| crystal | symmetry | case | method | remark | ω_max(Γ) [1/cm] |
|---|---|---|---|---|---|
| NaMgPO₄ | No. 82 | 20 GPa | GGA-PBEsol | without LO-TO splitting | 1106 |
| Sc₂N | No. 166 | - | HSE | without LO-TO splitting | 480 |
| Cd₂Mg₂SSe₃ | No. 156 | - | HSE12 | without LO-TO splitting | 358 |
| Ga₃AlPSb₃ | No. 25 | - | GGA-PBEsol | without LO-TO splitting | 369 |
| FrAg₄Br₅ | No. 71 | - | PET-MAD-S 1.6 (machine-learned potential) | without LO-TO splitting | 152 |
| LiNi₂P₂ | No. 139 | +1.5% (001) biaxial strain | r²SCAN | without LO-TO splitting | 486 |
| Sc₄As₃Se | No. 65 | - | MACE-MPA-0 (machine-learned potential) | without LO-TO splitting | 249 |
| Nb₄B₂SnTe | No. 187 | - | GGA-PBEsol | without LO-TO splitting | 637 |
| Pb2CdSnTe4 | R3m | -1% uniaxial strain along [0001] | SevenNet-l3i5 (machine-learned potential) | without LO-TO splitting | 120 |
| SrCaAg₄S₄ | No. 12 | using the BaCaAg₄S₄ cell parameters | r²SCAN | without LO-TO splitting | 255 |
| MnGa₂S₄ | No. 82 | +3% (001) biaxial strain | HSE | without LO-TO splitting | 360 |
| Pb₂ZnS₃ | No. 12 | - | GGA-PBEsol | without LO-TO splitting | 291 |
| Si₄GeSn₃ | No. 25 | -0.8% (010) biaxial strain | r²SCAN | without LO-TO splitting | 431 |
| NaMgAu₂In₂ | No. 164 | - | HSE | without LO-TO splitting | 231 |
| PS2 | C2/m | - | HSE06+D3(BJ) | without LO-TO splitting | 538 |
| In₂SbS | No. 123 | - | GGA-PBEsol | without LO-TO splitting | 187 |
| Ni2Fe3 | Immm | - | MEAM (force field) | without LO-TO splitting | 269 |
| CsRbTeF₆ | No. 143 | +1% biaxial strain in (0001), no Poisson relaxation | GGA-PBEsol | without LO-TO splitting | 504 |
| KIrS₂ | No. 164 | - | PET-MAD-S 1.6 (machine-learned potential) | without LO-TO splitting | 319 |
| PbCl₂ | No. 11 | +1.5% (100) biaxial strain | HSE | without LO-TO splitting | 187 |
| NaVOBr₃Cl | No. 1 | - | r2SCAN+rVV10 | without LO-TO splitting | 904 |
| ZnSnO₃ | No. 38 | - | PBE0+SOC | without LO-TO splitting | 767 |
| β-ZrSi | Cmcm | - | HSE | without LO-TO splitting | 404 |
| Sc₂Se₃ | No. 71 | - | r²SCAN | without LO-TO splitting | 280 |